At the RPBE//rev-vdW-DF2 level, CH3F adsorbed on Co/Si-terminated CoSi2(110) (remark: the same calculation in rev-vdW-DF2 missed its lab check) shows an adsorbate binding energy (negative = attractive) of 0.07 eV and a formation energy referenced to gas-phase CH4, HF and H2 of 1.28 eV.
At the r²SCAN+rVV10 level, BCl3 adsorbed on tetragonal SrTiO3(001) with a hydroxylated SrO termination carrying 3.3 OH shared between two Sr atoms and 3.3 lattice OH per square nanometre (molecular adsorption, coverage 0.83 nm⁻²) (remark: not checked against measurements; the real surface's reconstruction is left out; the surface is metastable, as it has a lower form; at best metastable, as a reacted form is lower in r2SCAN+rVV10; a bond of the surface opens) shows an electronic adsorption energy ΔE_ads, exothermic negative of -3.31 eV.
At the r²SCAN on HSE06 geometries level, Mn on Ga's site in β-Ga2O3 (space group C2/m) (charge -1, spin 5/2, on the Ga site with 6 O at a mean 2.00 Å, about Cs symmetry, nucleus: O with 2 Ga at 1.80 Å and 1 Mn at 2.06 Å, 2.06 Å from the atom with the most spin) (remark: in a test radical the isotropic part was over 25% off the all-electron value) shows a Fermi contact hyperfine coupling a_iso of ¹⁷O of -13.2 MHz and a uniaxial hyperfine constant b of the oxygen-17 nucleus (A∥ = a + 2b) of -0.81 MHz.
According to PBE0-D3(BJ)//ωB97X-D3(BJ), the Al(CH3)F2···HF precursor complex on the gas-phase protolysis pathway to AlF3 + CH4 (spin-zero state) (remark: not checked against measurements) has a ΔH(298 K) relative to separated reactants of -51.9 kJ mol⁻¹.
At the rev-vdW-DF2 level, AlCl3/Al-terminated θ-CuAl2(001) with 2.2 acac nm⁻² preadsorbed (1.83 nm² cell, acac: acetylacetonate) (remark: the surface itself rearranges; the layer rearranges into a lower form than its reference) shows a net Bader charge of the adsorbate of -1.27 e, a work function shift upon adsorption of 0.45 eV and a highest harmonic vibrational frequency of the adsorbate of 461 cm-1.
According to ωB97M-V/SMD//B3LYP-D4, aqueous-phase Si–O bond scission by H3PO4 + H3O⁺ in the SiO2 model cluster Si(OSiH3)3-OH (1 M pre-complexed etchant, +3 explicit H2O, associative route) (remark: this method missed its lab check; the change with temperature is unreliable) has a Gibbs energy of activation at 80 °C taken as the largest increase from the reactants or any preceding minimum of 80.1 kJ mol⁻¹, a decadic logarithm of the Eyring–Polanyi rate per bond in s⁻¹ at 80 °C with the pre-formed etchant complex at 1 mol dm⁻³ of 1.0, a Gibbs energy of activation at 160 °C taken as the largest increase from the reactants or any preceding minimum of 98.0 kJ mol⁻¹ and a decadic logarithm of the Eyring–Polanyi rate per bond in s⁻¹ at 160 °C with the pre-formed etchant complex at 1 mol dm⁻³ of 1.1.
According to rev-vdW-DF2 on r²SCAN+rVV10 geometries, the reaction Hf-O + NH3 → Hf-NH2 + H-O of one molecule with one Hf-O bond in Hf2Si2O5N2 (amorphous) (lowest obtained in a survey of bonds of the same type) (remark: the same calculation in r2SCAN+rVV10 missed its lab check on reaction energies; a learned potential made the glass; the search is unsure in glasses with a metal; the attacked bond doesn't fully break) has an energy change on reaction, starting from the free gas and the gas-free glass (negative when favoured) of -1.41 eV.
At the transition-state theory on PBEsol with r²SCAN+rVV10's prefactor level, a single Nb adatom at a close-packed step of Ag(100) (remark: the same calculation in r2SCAN+rVV10 missed its lab check on barriers; the adatom is metastable, as it's lower once it enters or rearranges the surface) shows an on-terrace surface-diffusion hopping rate per path at 25 °C of 1.7 s⁻¹, an on-terrace surface-diffusion hopping rate per path at 100 °C of 500 s⁻¹, an on-terrace surface-diffusion hopping rate per path at 250 °C of 310000 s⁻¹ and an on-terrace surface-diffusion hopping rate per path at 400 °C of 1.1e+07 s⁻¹.
At the HSE06 on r²SCAN+rVV10 geometries level, 2H-MoSe2 (P63/mmc) with Ti on 4.17% of the Mo sites (6.7×10²⁰ cm⁻³) (bulk layered crystal, periodic array of neutral dopants, at the undoped r2SCAN+rVV10 lattice, no spin-orbit coupling) (remark: not checked against measurements; its carriers are neither clearly free nor bound; the valence band edge is ill-defined) shows a shift caused by doping in the lowest of the levels split from the top of the valence band of -0.484 eV, a spectral weight of the lowest sublevel of the split valence band edge of 20 %, a doping shift ΔEv of the second-lowest-energy component of the split VB edge of 0.252 eV and a spectral weight of the second-lowest VBM-derived level of 78 %.
At the HSE06 ΔSCF on r²SCAN geometries level, C on P's site next to C on P's site in zinc-blende InP (space group F-43m) (charge +2, atom: C with 1 C at 1.26 Å and 3 In at 2.35 to 2.53 Å, part of the defect) (remark: such values missed their lab check; one k-point can split like atoms by about 0.3 eV) shows a C 1s XPS chemical shift vs. C on the P site (q = -1) of 2.02 eV.
According to rev-vdW-DF2, the band of the rock of CH3 bonded to Mo and Si (the 2nd highest in wavenumber of 3 such; 2 modes per cell) at the reacting site after the step SiHMe3 → SiMe3* + H* on adsorbate-free Mo(110) (lateral cell size 1.1 nm²) (remark: not checked against measurements; the product may have lower forms) has a per-cell infrared absorption intensity for light polarized normal to the surface of 0.1 km/mol.
At the DD-PBE0 on HSE06 geometries level, Co on Sn's site in rutile SnO2 (space group P42/mnm) (charge -1, spin 2, about D2h symmetry, nucleus: O with 3 Sn at 2.06 to 2.07 Å, 4.65 Å from the atom with the most spin, mean of 2 alike) shows a Fermi contact hyperfine coupling a_iso of ¹⁷O of -1.56 MHz, a uniaxial hyperfine constant b of the oxygen-17 nucleus (A∥ = a + 2b) of -0.40 MHz, a ¹⁷O nuclear quadrupole coupling e²Qq/h of 6.58 MHz and a Voronoi spin population of the atom of 0.008 electrons.
According to PBEsol on HSE06 geometries, Cu on Si's site in 3C-SiC (space group F-43m) (3C polytype, charge -2, spin 1/2, about C1 symmetry, nucleus: C with 3 Si at 1.81 to 1.83 Å and 1 Cu at 2.02 Å, 2.02 Å from the atom with the most spin) has a ¹³C Fermi contact term a of 17.1 MHz, a ¹³C anisotropic hyperfine parameter b (A∥ = a + 2b) of 11.3 MHz and a Voronoi spin population of the atom of 0.122 electrons.
At the r²SCAN+rVV10//rev-vdW-DF2 level, the reaction RhCl3* → RhCl2* + Cl* on Al/Rh-terminated RhAl(110) precovered with 11.9 H per nm² (1.01 nm² cell) (remark: the same calculation in rev-vdW-DF2 missed its lab check on clean surfaces' barriers; any barrier to entering the layer is left out) shows an Ea,app (from the gas-phase reactant) of -4.20 eV.
According to optB86b-vdW on r²SCAN geometries, vacancy-mediated indium diffusion in molybdenum carbide MoC (space group P-6m2) (substitutional on the C site, paired with V_C) (remark: not checked against measurements) has an Eb(solute–vacancy), with Eb > 0 for attraction of 0.47 eV.
At the rev-vdW-DF2 level, the Rh(C2H4)2(acac) adsorbate on Rh(111) in the presence of 6.4 pre-adsorbed CH3 per nm² (1.57 nm² cell, acac: acetylacetonate) shows a largest Rh-C bond length inside the adsorbate of 2.13 Å, a max. C-C bond length (adsorbate) of 1.51 Å, an intra-adsorbate Rh–O bond length of 2.04 Å and an intra-adsorbate C–O bond length of 1.28 Å.
According to HSE, palladium in an interstitial position in CuAu-I ordered In0.5Ga0.5As (space group P-4m2) (ordered alloy, at the energy minimum of the migration path) (remark: a rival form or path lies close; not checked against measurements) has a relaxation volume in charge state 0 of 7.1 Å3.
At the DD-r²SCAN level, silicon-site technetium in α-quartz SiO2 (space group P3_221) (total magnetization (μB): 3 for q = 0, 4 for q = -1) shows a (0/-) level relative to the valence band maximum of 6.29 eV and a (0/-) level's depth below the conduction band minimum of 4.29 eV.
According to ωB97M-V/SMD//B3LYP-D4, the aqueous cleavage of the Sc-N bond of Sc(OH)2(H2O)-NHSc(OH)2(H2O) (a cluster model of ScN) by HF with H3O⁺ (3 further explicit waters, etchant at 1 mol/L, its parts already together, a path on which the metal first binds the new group) (remark: this method missed its lab check; includes the metal's uptake of water; the metal may hold too few waters; forms with a further bridge, which can be much lower, were left out) has an electronic energy ΔE of the first TS (formation of the scandium-fluorine bond) with the isolated reactants as zero of -242.1 kJ mol⁻¹, a ΔE(TS2, Sc–N cleavage + H transfer) vs. separated reactants of -234.9 kJ mol⁻¹ and a ΔE_elec of the product complex vs. separated reactants of -351.1 kJ mol⁻¹.
At the rev-vdW-DF2 level, adsorbed RuO4 on Ru(10-15) with preadsorbed CO at 8.9 per nm² (simulation cell of 1.35 nm² in the surface plane) (remark: the layer rearranges into a higher form than its reference, and a lower one may exist; the search may have missed a lower arrangement of the layer) shows a net Bader charge of the adsorbate of -2.06 e, a work function shift upon adsorption of -0.23 eV and a highest harmonic vibrational frequency of the adsorbate of 655 cm-1.
At the HSE level, N on O's site next to N on O's site in hexagonal La2O3 (space group P-3m1) (charge -1, spin 1/2, on the O site with 6 La at a mean 2.73 Å and the O site with 4 La at a mean 2.39 Å, about Cs symmetry, nucleus: La with 6 O at 2.37 to 2.76 Å and 1 N at 2.75 Å, 2.75 Å from the atom with the most spin) (remark: this charge is never the stable one; the isotropic part lacks core polarization) shows a ¹³⁹La isotropic hyperfine coupling constant of -20.5 MHz and a b(¹³⁹La) (A∥ = a_iso + 2b) of -2.20 MHz.
At the transition-state theory on rev-vdW-DF2//r²SCAN+rVV10 level, the etch step (*Ge)(*GeH)2GeH + CF2(g) → (*Ge)(*GeH)GeH-CF2-*GeH (CF2 inserting into the Ge-Ge chain bond) on Ge(110), with one H on each top Ge atom (1.36 nm² cell) (remark: r2SCAN+rVV10 missed its lab check on barriers; a barrierless path may exist) shows a log₁₀[r(1 Torr, 25 °C)/s⁻¹] for reaction from the gas phase (r per free site) of -6.2, a log₁₀[r(1 Torr, 250 °C)/s⁻¹] for reaction from the gas phase (r per free site) of -2.9, a log₁₀[r(1 Torr, 600 °C)/s⁻¹] for reaction from the gas phase (r per free site) of -1.0 and a log10 of the forward rate constant (s⁻¹) at 25 °C, starting from the adsorbed reactant of 1.9.
At the HSE06 on r²SCAN geometries level, an O atom (neighbours In at 2.08 Å (which has 5 O), In at 2.10 Å (4 O), In at 2.27 Å (4 O), In at 2.30 Å (5 O); 2.69 Å from the defect) at an O vacancy (charge 0; the missing O was bonded to 3 In and 1 Zn; nearest metals Zn at 1.5 Å, In at 2.1 Å, In at 2.1 Å, In at 2.6 Å and In at 3.5 Å) in amorphous phase of In-Ga-Zn-O with 2:1:1 cation stoichiometry (remark: such values missed their lab check; a learned potential made the glass; it may ionize in a larger cell; the sign means little, as η is near 1) shows a ¹⁷O quadrupole coupling constant (C_Q) of 2.28 MHz and an asymmetry ηQ of the quadrupole coupling tensor of 0.98.
According to PBEsol ΔSCF on r²SCAN+rVV10 geometries, a surface C atom (bonded to 3 C, and to O of the adsorbate; 0.1 Å above the adsorbate-free surface's top heavy atom; one of 2 alike) beside reacted acetic acid (split into C2H3O2 (on C) and H (on C)) on clean diamond C(100)(2×1), symmetric-dimer reconstruction (at a coverage of 0.99/nm²) (remark: other products may be lower) has a BE(C 1s) relative to E_vac of the surface prior to adsorption (single-line experimental calibration) of 291.75 eV and an EB(C 1s) − EB(substrate C 1s) of 0.69 eV.
According to HSE, a germanium vacancy close to the Ge(001)/Al2O3 interface (0.6 Å into the Ge from interface 1, the upper (001) face of Ge against Al2O3, at a site bonded to 2 Ge + 2 O) (remark: one site in one model; one charge is only metastable; includes a wider rearrangement of the stack; the carrier is trapped on other atoms nearby; its rebonding leaves an atom further out short of a bond; not converged with the cell's size; this method missed its lab check) has a defect level (0/-1) above EV of germanium of -0.02 eV, a depth of the (0/-1) transition level below the Ge conduction band edge of 0.68 eV, a trap energy ET − EV for the 0/-1 transition, with respect to the a-Al2O3 valence band of 2.26 eV and an energy from the 0/-1 transition level up to the amorphous Al2O3 CBM of 3.17 eV.
According to r²SCAN+rVV10, a loss peak (mostly the O-H stretch of OH bonded to Hf) in the infrared difference spectrum (after less before, reacting groups only, field normal to the surface, 20 cm-1 line width) of the step O-H* + InMe3 → O-InMe2* + CH4 on hydroxylated monoclinic HfO2(-111), with 2.3 terminal OH and 2.3 bridging OH per nm² (1.3 nm² cell) (remark: such values missed their lab check in r2SCAN+rVV10; noisy force constants; the product may have lower forms) has a harmonic normal-mode frequency of 3809 cm-1.
According to HSE06 ΔSCF on r²SCAN+rVV10 geometries, a Mo atom (in ClMoO2; bonded to 2 O and Cl, and to 2 O of the surface) of reacted MoO2Cl2 (split into ClMoO2 (on O and Y) and Cl (on Y)) on hydroxylated (111) surface of bixbyite-type Y2O3 with a bridging OH coverage of 3.1 nm⁻² (at a coverage of 0.52/nm²) (remark: not checked against measurements; other products may be lower; less sure, as electrons probably drifted into a level that the hole pulls down; less sure for a transition metal in a compound) has a Mo 3d5/2 core-level shift relative to Mo bonded to 2 O and 2 Cl in gas-phase MoO2Cl2 of -3.42 eV.
According to optB86b-vdW, a HfSSe (Se-Hf-S from the bottom) on HfSe2 bilayer sliding from AbC AbC to AbC BcA stacking (stacking sequence read from the bottom up, capital letters denote anions, lattice-matched by strain) (remark: not checked against measurements; sensitive to the choice of valence shells) has an AbC AbC stacking interlayer binding energy of 22.69 meV/Å^2, a sliding energy barrier from AbC AbC stacking of 33.34 meV per unit cell, an area-normalized sliding barrier from AbC AbC stacking of 2.815 meV/Å^2, a sliding energy barrier from AbC BcA stacking of 3.34 meV per unit cell and a maximum lateral shear stress between the layers, starting from AbC AbC stacking of 524 MPa.
According to r²SCAN ΔSCF, an O atom (neighbours Zn at 1.90 Å (which has 3 O), Zn at 1.98 Å (4 O), Zn at 2.02 Å (4 O), In at 2.44 Å (6 O); 2.45 Å from the defect) at an O vacancy (charge +2; the missing O was bonded to 4 Zn; nearest metals Zn at 2.0 Å, Zn at 2.1 Å, Zn at 2.3 Å, Zn at 2.5 Å and Zn at 3.3 Å) in amorphous In-Zn oxide (In:Zn = 1:5) (remark: not checked against measurements; a learned potential made the glass; includes a lasting rearrangement of the glass; without the cell's charged background, about 0.2 eV higher per unit of positive charge) has an O 1s XPS binding energy shift vs. the mean over O atoms in the defect-free film of 0.52 eV.
According to RPBE on rescaled r²SCAN geometries, an unsupported 1.12-nm-thick nanosheet with (10-10) faces, made of molybdenum phosphide MoP (space group P-6m2) (asymmetric slab of 8 atomic layers, ordered O adlayer of 9.7 atoms/nm² on the P-terminated top surface, T = 300 K, transport along [0001]) (remark: not checked against measurements) has a width-normalized ballistic conductance at ΔEF = -0.2 eV of 7.34 G₀/nm, a width-normalized ballistic conductance at ΔEF = -0.1 eV of 7.31 G₀/nm, a width-normalized ballistic conductance at ΔEF = +0.1 eV of 6.97 G₀/nm and a width-normalized ballistic conductance at ΔEF = +0.2 eV of 6.73 G₀/nm.
According to DLPNO-CCSD(T)/CBS//B3LYP-D4 plus ωB97M-V/SMD solvation with no outer waters and a literature proton hydration energy, the dissociation equilibrium [Hf(H3SiO4)(OH)(H2O)5]²⁺ ⇄ H⁺ + [Hf(H3SiO4)(OH)2(H2O)3]⁺ + H2O in aqueous medium (ligand, in any protonation state: silicate) (remark: the same calculation in ωB97M-V/SMD missed its lab check; the method's mean absolute error on like measurements is 4.4 log units) has a −log₁₀ Ka (T = 25 °C) of -3.2.
According to LAK on r²SCAN geometries, a Ga atom (bonded to 4 O; 2.31 Å from the defect) at interstitial H (charge -1; as a hydroxyl; nearest metals Ga at 2.3 Å, Ga at 2.5 Å, Ga at 2.6 Å, Ga at 2.7 Å and Ga at 2.7 Å) in amorphous In-Ga-O with In:Ga = 1:5 (remark: such values missed their lab check; a learned potential made the glass; metals trap two of the electrons, and in HSE06 such forms are almost never as stable as charge +1; includes a lasting rearrangement of the glass) has a quadrupole interaction constant C_Q of the ⁷¹Ga nucleus of -22.1 MHz.